Calculated properties

the gas-phase reaction SnMe3(NMe2) → SnMe2(NMe2) + Me by a collision-limit estimate on ωB97M-V//PBE0-D3(BJ) (remark: not checked against measurements) -> log10 of an upper bound on the high-pressure rate constant in s⁻¹ (200 °C) -12.5, log10 of an upper bound on the high-pressure rate constant in s⁻¹ (300 °C) -7.1, log10 of an upper bound on the high-pressure rate constant in s⁻¹ (400 °C) -3.3
gas-phase reaction Zr(CF3)Cl3 → ZrCl3 + CF3 by a collision-limit estimate on PBE0-D3(BJ) (remark: not checked against measurements) -> log10 of an upper bound on the high-pressure rate constant in s⁻¹ (200 °C) -9.4, log10 of an upper bound on the high-pressure rate constant in s⁻¹ (300 °C) -4.5, log10 of an upper bound on the high-pressure rate constant in s⁻¹ (400 °C) -1.0
the gas-phase reaction BPhCl2 → BCl2 + Ph by a collision-limit estimate on r²SCAN-D4//PBE0-D3(BJ) (remark: not checked against measurements) -> log10 of an upper bound on the high-pressure rate constant in s⁻¹ (200 °C) -31.2, log10 of an upper bound on the high-pressure rate constant in s⁻¹ (300 °C) -22.3, log10 of an upper bound on the high-pressure rate constant in s⁻¹ (400 °C) -16.1
gas-phase reaction HfCl2(OiPr)2 → HfCl(OiPr)2 + Cl by a collision-limit estimate on ωB97M(2)//PBE0-D3(BJ) (remark: not checked against measurements) -> log10 of an upper bound on the high-pressure rate constant in s⁻¹ (200 °C) -39.9, log10 of an upper bound on the high-pressure rate constant in s⁻¹ (300 °C) -30.0, log10 of an upper bound on the high-pressure rate constant in s⁻¹ (400 °C) -23.0
gas-phase reaction AlCl2(SMe) → AlCl2 + SMe by a collision-limit estimate on CCSD(T)//PBE0-D3(BJ) (remark: not checked against measurements) -> log10 of an upper bound on the high-pressure rate constant in s⁻¹ (200 °C) -22.2, log10 of an upper bound on the high-pressure rate constant in s⁻¹ (300 °C) -15.1, log10 of an upper bound on the high-pressure rate constant in s⁻¹ (400 °C) -10.1
gas-phase reaction BCl2(hfac) → BCl2 + hfac, hfac: hexafluoroacetylacetonato by a collision-limit estimate on ωB97M(2)//PBE0-D3(BJ) (remark: not checked against measurements) -> log10 of an upper bound on the high-pressure rate constant in s⁻¹ (200 °C) -38.4, log10 of an upper bound on the high-pressure rate constant in s⁻¹ (300 °C) -28.0, log10 of an upper bound on the high-pressure rate constant in s⁻¹ (400 °C) -20.7
gas-phase reaction Sn(OH) → Sn + OH by a collision-limit estimate on ωB97M-V//PBE0-D3(BJ) (remark: not checked against measurements; spin-orbit coupling is treated only roughly) -> log10 of an upper bound on the high-pressure rate constant in s⁻¹ (200 °C) -23.2, log10 of an upper bound on the high-pressure rate constant in s⁻¹ (300 °C) -16.6, log10 of an upper bound on the high-pressure rate constant in s⁻¹ (400 °C) -11.9
gas-phase reaction BCl2(SH) → BCl2 + SH by a collision-limit estimate on r²SCAN-D4//PBE0-D3(BJ) (remark: not checked against measurements) -> log10 of an upper bound on the high-pressure rate constant in s⁻¹ (200 °C) -28.4, log10 of an upper bound on the high-pressure rate constant in s⁻¹ (300 °C) -20.3, log10 of an upper bound on the high-pressure rate constant in s⁻¹ (400 °C) -14.7
gas-phase reaction TeMe(NEtMe) → TeMe + NEtMe by a collision-limit estimate on ωB97M-V//PBE0-D3(BJ) (remark: not checked against measurements; spin-orbit coupling is treated only roughly) -> log10 of an upper bound on the high-pressure rate constant in s⁻¹ (200 °C) 0.9, log10 of an upper bound on the high-pressure rate constant in s⁻¹ (300 °C) 4.0, log10 of an upper bound on the high-pressure rate constant in s⁻¹ (400 °C) 6.2
the gas-phase reaction ZnCl(NH2) → Zn(NH2) + Cl by a collision-limit estimate on ωB97M(2)//PBE0-D3(BJ) (remark: not checked against measurements) -> log10 of an upper bound on the high-pressure rate constant in s⁻¹ (200 °C) -32.8, log10 of an upper bound on the high-pressure rate constant in s⁻¹ (300 °C) -24.2, log10 of an upper bound on the high-pressure rate constant in s⁻¹ (400 °C) -18.2
gas-phase reaction LaCl3(NH2Me) → LaCl3 + MeNH2 by a collision-limit estimate on PBE0-D3(BJ) (remark: not checked against measurements) -> log10 of an upper bound on the high-pressure rate constant in s⁻¹ (200 °C) 4.0, log10 of an upper bound on the high-pressure rate constant in s⁻¹ (300 °C) 6.5, log10 of an upper bound on the high-pressure rate constant in s⁻¹ (400 °C) 8.2
gas-phase reaction GaCl2(NEtMe) → GaCl2 + NEtMe by a collision-limit estimate on ωB97M(2)//PBE0-D3(BJ) (remark: not checked against measurements) -> log10 of an upper bound on the high-pressure rate constant in s⁻¹ (200 °C) -15.6, log10 of an upper bound on the high-pressure rate constant in s⁻¹ (300 °C) -9.4, log10 of an upper bound on the high-pressure rate constant in s⁻¹ (400 °C) -5.1
gas-phase reaction [InH2(OEt)]2 → 2 InH2(OEt) by a collision-limit estimate on PBE0-D3(BJ) (remark: not checked against measurements) -> log10 of an upper bound on the high-pressure rate constant in s⁻¹ (200 °C) -2.0, log10 of an upper bound on the high-pressure rate constant in s⁻¹ (300 °C) 1.9, log10 of an upper bound on the high-pressure rate constant in s⁻¹ (400 °C) 4.6
gas-phase reaction InMe2F → InMe2 + F by a collision-limit estimate on PBE0-D3(BJ) (remark: not checked against measurements) -> log10 of an upper bound on the high-pressure rate constant in s⁻¹ (200 °C) -37.4, log10 of an upper bound on the high-pressure rate constant in s⁻¹ (300 °C) -27.9, log10 of an upper bound on the high-pressure rate constant in s⁻¹ (400 °C) -21.2
gas-phase reaction AlMe2(OH) → AlMe(OH) + Me by a collision-limit estimate on ωB97M(2)//PBE0-D3(BJ) (remark: not checked against measurements) -> log10 of an upper bound on the high-pressure rate constant in s⁻¹ (200 °C) -20.8, log10 of an upper bound on the high-pressure rate constant in s⁻¹ (300 °C) -14.0, log10 of an upper bound on the high-pressure rate constant in s⁻¹ (400 °C) -9.3
gas-phase reaction MnCp(CO)2(py) → MnCp(CO)(py) + CO, py: pyridine by a collision-limit estimate on PBE0-D3(BJ) (remark: not checked against measurements; a ground state's spin is unsure) -> log10 of an upper bound on the high-pressure rate constant in s⁻¹ (200 °C) 2.6, log10 of an upper bound on the high-pressure rate constant in s⁻¹ (300 °C) 5.5, log10 of an upper bound on the high-pressure rate constant in s⁻¹ (400 °C) 7.6